Simulation summary

At the PBEsol level, a neutral H interstitial in La3IrAu (Cmcm) (30-atom cell, from the pure elements) shows an energy of formation of -0.7 eV.

According to PBEsol, tetragonal Cs₂NbCl₄Br₂ (#139) has a volume per atom of 31 Å3/atom.